{"compound": "gaseous Rh(iPr-amd)(C2H4)", "system": "name: (N,N'-diisopropylacetamidinato)(ethylene)rhodium", "method": "binary-encounter-Bethe (BEB) theory on Hartree-Fock orbitals with an ωB97M-V threshold", "remark": "not checked against measurements", "peak value of the total electron ionisation cross-section Q_ion [Å²]": 35.9, "electron energy at the ionization cross section maximum [eV]": 76}
{"compound": "reaction Hf(cyclo[C(CH2)CHCHCHCH])(MeCp)* → Hf(MeCp)* + cyclo[C(CH2)CHCHCHCH]* on Si-terminated HfSi(210) (axes b < c < a)", "method": "rev-vdW-DF2", "remark": "this method missed its lab check; an adsorbate's ring lies on the surface, and has nearly left its metal", "barrier height from the adsorbed reactant to the transition state [eV]": 0.83}
{"compound": "reaction H2O2* → 2 OH* on Rh(111) precovered with 1.9 (MeCp) per nm²", "system": "surface cell area 1.57 nm²", "method": "RPBE//rev-vdW-DF2", "remark": "not checked against measurements", "reaction energy relative to isolated adsorbed species, without coadsorbate interactions [eV]": -2.47}
{"compound": "amorphous SiO₂ surface with 4.1 OH groups per square nanometer", "system": "reaction O-H* + O-Al(OiPr)2* → (O)2Al(OiPr)* + iPrOH (later ligand exchange; following O-H* + Al(OiPr)3 → O-Al(OiPr)2* + iPrOH; the grafted Al is bonded to one O and one OH of the surface), 1.45 nm² supercell", "method": "r2SCAN+rVV10", "remark": "this method missed its lab check on barriers; one patch of a glass that a learned potential made", "activation energy [eV]": 0.08, "reverse barrier from the adsorbed products [eV]": 0.27, "overall barrier for reaction and desorption, taken as the largest uphill energy difference from any earlier to any later state [eV]": 1.99}